1. rhombohedral PbCdSeTe in R3m: revPBE (remark: doubtful: it includes the strain energy of another functional's geometry) E_form -0.40 eV per atom